Calculated properties

triclinic Fe₇Ti₅O₁₈ in P1, triclinic by r²SCAN+U → formation enthalpy -2.4 eV per atom